Calculated properties

compound; space group; system; method; remark; isotropic HFCC for lanthanum-139 [MHz]; anisotropic ¹³⁹La hyperfine coupling constant b (A∥ = a + 2b) [MHz]
hexagonal lanthana; P-3m1; vacancy–Hf complex (VLa–HfLa), charge -1, spin 1/2, about C1 symmetry, nucleus: La with 7 O at 2.32 to 2.89 Å, 2.65 Å from the atom with the most spin; PBEsol on HSE06 geometries; "this charge is never the stable one; not fully relaxed; the isotropic part lacks core polarization"; -10.2; 1.44